Computed values

VASP (PBEsol with hybrid band edges) run on GaP with Be impurities at 10^17.2 cm⁻³, grown at 800 °C under conditions corresponding to 0.35 on a scale from anion-poor (0) to anion-rich (1) finished: log10 of the free hole concentration p in cm⁻³ = 17.17, acceptor energy level = 0.0392 eV, base-10 logarithm of the compensating charge per cubic centimeter = 12.51, supersaturation in energy terms = -0.831 eV
VASP (PBEsol with hybrid band edges) run on 4H-SiC, doped with 10^20.7 cm⁻³ Al, grown at 2200 °C with anion share 1 and 10^−4 bar of hydrogen, annealed at 1250 °C (remark: hydrogen from H2 or its compound with the anion, whichever gives it the lower chemical potential) finished: log10 of the free hole concentration p in cm⁻³ = 18.47, acceptor energy level = 0.354 eV, log10 of the solubility limit in cm⁻³ = 20.36, supersaturation in energy terms = 0.278 eV
VASP (PBEsol with hybrid band edges) run on Ge:Ga (N_Ga = 10^19.75 cm⁻³, T_growth = 850 °C) finished: log10 of the free hole concentration p in cm⁻³ = 19.75, base-10 logarithm of the compensating charge per cubic centimeter = 12.14, log10 of the solubility limit in cm⁻³ = 20.63, supersaturation in energy terms = -0.552 eV
Our DFT code (r2SCAN) run on GaSe with Zn impurities at 10^18 cm⁻³, grown at 900 °C under conditions corresponding to 0.75 on a scale from anion-poor (0) to anion-rich (1) finished: log10 of the free hole concentration p in cm⁻³ = 17.29, log10 of the solubility limit in cm⁻³ = 18.83, supersaturation in energy terms = -0.325 eV
VASP (PBEsol with hybrid band edges) run on 900 °C-grown AlSb + 40% AlAs alloy (anion share 0.7, Be dopant at 10^19.9 atoms/cm³) finished: log10 of the free hole concentration p in cm⁻³ = 19.59, supersaturation in energy terms = 0.189 eV
HSE (33% exact exchange) defect energies in mass action run on sodium-doped SnS with a dopant concentration of 10^19.82 cm⁻³, annealed at 275 °C after growth at 700 °C, an anion share of 1 and a hydrogen partial pressure of 10^−2.5 bar (remark: hydrogen from H2 or its compound with the anion, whichever gives it the lower chemical potential) finished: log10 of the free hole concentration p in cm⁻³ = 19.94, log10 of the solubility limit in cm⁻³ = 20.22, supersaturation in energy terms = -0.155 eV
Our DFT code (r2SCAN) run on WS₂ with Ta impurities at 10^20.35 cm⁻³, grown at 900 °C under conditions corresponding to 0.4 on a scale from anion-poor (0) to anion-rich (1) finished: log10 of the free hole concentration p in cm⁻³ = 20.35, supersaturation in energy terms = -0.214 eV
VASP (PBEsol with hybrid band edges) run on GaSb, doped with 10^19.5 cm⁻³ Be, grown at 400 °C with anion share 0.4 finished: log10 of the free hole concentration p in cm⁻³ = 19.50, base-10 logarithm of the compensating charge per cubic centimeter = 14.32, supersaturation in energy terms = 0.0953 eV
Our DFT code (r2SCAN) run on Si_(1−x)Ge_x (x = 37%) doped with 10^19.4 cm⁻³ Ga and grown at 750 °C finished: log10 of the free hole concentration p in cm⁻³ = 19.40, supersaturation in energy terms = -0.393 eV
VASP (PBEsol with hybrid band edges) run on SnSe with Na impurities at 10^19.6 cm⁻³, grown at 495 °C under conditions corresponding to 1 on a scale from anion-poor (0) to anion-rich (1) finished: log10 of the free hole concentration p in cm⁻³ = 19.61, base-10 logarithm of the compensating charge per cubic centimeter = 14.83, supersaturation in energy terms = -0.156 eV
VASP (PBEsol) run on BAs, doped with 10^19.67 cm⁻³ Be, grown at 725 °C with anion share 0.6 finished: log10 of the free hole concentration p in cm⁻³ = 19.67, acceptor energy level = 0.0454 eV, supersaturation in energy terms = 0.0721 eV
VASP (PBEsol) run on MoTe2, doped with 10^19.8 cm⁻³ Zr, grown at 800 °C with anion share 0.76 finished: log10 of the free hole concentration p in cm⁻³ = 19.65, acceptor energy level = 0.103 eV, log10 of the solubility limit in cm⁻³ = 18.79, supersaturation in energy terms = 0.285 eV
Our DFT code (r2SCAN) run on 1000 °C-grown CdTe + 50% ZnTe alloy (anion share 0, P dopant at 10^17 atoms/cm³) finished: log10 of the free hole concentration p in cm⁻³ = 17.65, supersaturation in energy terms = -1.39 eV
VASP (PBEsol with hybrid band edges) run on GaSb with Cd impurities at 10^18.93 cm⁻³, grown at 700 °C under conditions corresponding to 0.9 on a scale from anion-poor (0) to anion-rich (1) finished: log10 of the free hole concentration p in cm⁻³ = 18.94, acceptor energy level = 0.0118 eV, log10 of the solubility limit in cm⁻³ = 20.02, supersaturation in energy terms = -0.472 eV
Our DFT code (r2SCAN) run on ZnTe with dopant densities of 10^18 cm⁻³ for As and 10^18.5 cm⁻³ for Al after growth at 1000 °C with anion share 0.66 finished: log10 of the free hole concentration p in cm⁻³ = 18.88, acceptor energy level = 0.0447 eV, log10 of the solubility limit in cm⁻³ = 20.05, supersaturation in energy terms = -0.515 eV
HSE (33% exact exchange) defect energies in mass action run on 700 °C-grown SnSe + 35% SnS alloy (anion share 1, Na dopant at 10^19.9 atoms/cm³) finished: log10 of the free hole concentration p in cm⁻³ = 20.01, log10 of the solubility limit in cm⁻³ = 20.14, supersaturation in energy terms = -0.0842 eV
HSE (33% exact exchange) defect energies in mass action run on zinc-doped GaSb with a dopant concentration of 10^20.05 cm⁻³, annealed at 400 °C after growth at 700 °C, an anion share of 0.6 and a hydrogen partial pressure of 10^−1 bar finished: log10 of the free hole concentration p in cm⁻³ = 20.05, base-10 logarithm of the compensating charge per cubic centimeter = 16.21, log10 of the solubility limit in cm⁻³ = 20.54, supersaturation in energy terms = -0.319 eV
VASP (PBEsol) run on ZnSe, doped with 10^18 cm⁻³ N, grown at 600 °C with anion share 0 and 10^0 bar of hydrogen finished: log10 of the free hole concentration p in cm⁻³ = 16.76, acceptor energy level = 0.0820 eV, supersaturation in energy terms = -0.211 eV
HSE (25% exact exchange in Si, 33% in Ge) defect energies with mass action run on Si:Ga (N_Ga = 10^19.85 cm⁻³, T_growth = 1200 °C) finished: log10 of the free hole concentration p in cm⁻³ = 19.85, supersaturation in energy terms = -0.121 eV
VASP (PBEsol) run on AlSb with Hg impurities at 10^20.1 cm⁻³, grown at 900 °C under conditions corresponding to 0.75 on a scale from anion-poor (0) to anion-rich (1) finished: log10 of the free hole concentration p in cm⁻³ = 20.10, supersaturation in energy terms = 0.0781 eV
VASP (PBEsol with hybrid band edges) run on zinc-doped GaAs containing 8 mol% GaSb, with a dopant concentration of 10^19.35 cm⁻³, after growth in 10^−1 bar of hydrogen at 500 °C and anion share 0.2 followed by annealing at 400 °C finished: log10 of the free hole concentration p in cm⁻³ = 19.32, acceptor energy level = 0.0214 eV, base-10 logarithm of the compensating charge per cubic centimeter = 17.83, supersaturation in energy terms = 0.208 eV
VASP (PBEsol with hybrid band edges) run on CuBr with Li impurities at 10^17.9 cm⁻³, grown at 100 °C under conditions corresponding to 0.8 on a scale from anion-poor (0) to anion-rich (1) finished: log10 of the free hole concentration p in cm⁻³ = 14.96, acceptor energy level = 0.238 eV, base-10 logarithm of the compensating charge per cubic centimeter = 18.43
VASP (PBEsol with hybrid band edges) run on ZnTe, doped with 10^19.3 cm⁻³ Li, grown at 1000 °C with anion share 0.2 and 10^0 bar of hydrogen finished: log10 of the free hole concentration p in cm⁻³ = 17.64, acceptor energy level = 0.0447 eV, log10 of the solubility limit in cm⁻³ = 21.08, supersaturation in energy terms = -0.328 eV
HSE (33% exact exchange) defect energies in mass action run on GaP with 41% GaAs, doped with 10^19.12 cm⁻³ Be, grown at 920 °C with anion share 0.55 finished: log10 of the free hole concentration p in cm⁻³ = 19.12